{"formula": "otherwise clean Si(001)-2×1 with one C atom replacing the atom at the nearest equivalent top site not bonded to the site", "case": "reaction H* + H* → H2(g) (recombinative desorption) at the two atoms of one dimer (Si-H and Si-H), 2.36 nm² slab cell", "xc": "transition-state theory on HSE06-D3(BJ)//r²SCAN+rVV10", "remark": "r2SCAN+rVV10 missed its lab check on barriers", "common logarithm of the reaction rate constant over the barrier (s⁻¹) at T = 400 °C": -4.2, "common logarithm of the reaction rate constant over the barrier (s⁻¹) at T = 600 °C": -0.1, "common logarithm of the reaction rate constant over the barrier (s⁻¹) at T = 800 °C": 2.4, "common logarithm of the reaction rate constant over the barrier (s⁻¹) at T = 1000 °C": 4.2}
{"formula": "clean Si(001) 2×1", "case": "reaction SiH4(g) → SiH3* + H* (dissociative adsorption; SiH3 goes to the Ge atom and H to the Si atom) at the two atoms of one dimer (bare Si and bare Ge), 2.36 nm² slab cell", "xc": "transition-state theory on HSE06-D3(BJ)//r²SCAN+rVV10", "remark": "r2SCAN+rVV10 missed its lab check on barriers", "log10 k_ads→TS (k in s⁻¹) at 800 °C": 10.4, "log10 k_ads→TS (k in s⁻¹) at 1000 °C": 10.7}
{"formula": "α-cristobalite SiO2(101) with 4.9 single Si-OH groups per nm²", "case": "etch step (*O)2ZrF2 + HF(g) → (*O)ZrF3···*OH (HF adding across the Zr-O back bond; once the site has reacted with 1 HF; Zr in place of the reacting Si atom; the site also has a dative bond to *OH), lateral cell area of 1.63 nm²", "xc": "transition-state theory on r²SCAN+rVV10", "remark": "this method missed its lab check on barriers", "log10 k_ads→TS (s⁻¹) at 25 °C, adsorbed state as reactant": 10.3, "log10 k_ads→TS (s⁻¹) at 250 °C, adsorbed state as reactant": 11.5, "log10 k_ads→TS (s⁻¹) at 600 °C, adsorbed state as reactant": 12.2}
{"formula": "otherwise H-covered Si(001)-2×1", "case": "reaction CH3* + H* → CH4(g) (recombinative desorption) at the two atoms of one dimer (Si-CH3 and Si-H), 2.36 nm² cell", "xc": "transition-state theory on HSE06-D3(BJ)//r²SCAN+rVV10", "remark": "r2SCAN+rVV10 missed its lab check on barriers", "common logarithm of the reaction rate constant over the barrier (s⁻¹) at T = 400 °C": -7.7, "common logarithm of the reaction rate constant over the barrier (s⁻¹) at T = 600 °C": -2.8, "common logarithm of the reaction rate constant over the barrier (s⁻¹) at T = 800 °C": 0.2, "common logarithm of the reaction rate constant over the barrier (s⁻¹) at T = 1000 °C": 2.3}
{"formula": "otherwise clean In0.5Ga0.5As(110) surface", "case": "reaction CH3* + H* → CH4(g) (recombinative desorption) at two bonded surface atoms (Ga-CH3 and As-H), 1.46 nm² slab cell", "xc": "transition-state theory on r²SCAN+rVV10", "remark": "this method missed its lab check on barriers; a higher saddle may lie on the way; one random arrangement of the alloy", "common logarithm of the reaction rate constant over the barrier (s⁻¹) at T = 400 °C": 2.2, "common logarithm of the reaction rate constant over the barrier (s⁻¹) at T = 550 °C": 4.1, "common logarithm of the reaction rate constant over the barrier (s⁻¹) at T = 700 °C": 5.5}